Computed values

With hybrid DFT (HSE06), we obtain for Te substituting for O in low quartz (silicon dioxide) (charge +1, spin 1/2, about C1 symmetry, nucleus: O with 2 Si at 1.62 to 1.63 Å, 3.12 Å from the atom with the most spin) an isotropic ¹⁷O hyperfine coupling a of -22.5 MHz, an axial ¹⁷O hyperfine coupling b (A∥ = a + 2b) of -5.00 MHz, a quadrupole coupling eQVzz/h of ¹⁷O of -5.40 MHz, a field-gradient asymmetry η of 0.32, a net spin on the atom (in its Voronoi cell) of 0.046 electrons and a net s spin on the atom (in its PAW sphere) of 0.003 electrons.